DFT results

(101)-oriented α-cristobalite SiO2 with a single-silanol surface concentration of 4.9 × 10¹⁴ cm⁻², surface O atom (bonded to Si, and to Al of the adsorbate; 0.3 Å below the adsorbate-free surface's top heavy atom) beside the adsorbed product of the step O-SiMe3* + [AlMe2(OiPr)]2 → O-Al2Me3(OiPr)2* + SiMe4 (earlier: SiMe3(NMe2) binds at O-H and loses NMe2 as HNMe2), coverage 0.61 per nm²
functional: PBEsol ΔSCF on r²SCAN+rVV10 geometries
remark: its lab check passed, but had no case like this; the product may have lower forms
core-level O 1s binding energy (from the vacuum level of the adsorbate-free surface, calibrated to one measured line): 536.79 eV
core-level O 1s binding-energy shift (relative to the substrate's own line): -1.15 eV